Calculated properties

According to HSE06 with 35% exact exchange, Cd8Hg23EuS32 (P-42m) (share: 35) has a HSE06 band gap with 35% exact exchange of 0.91 eV.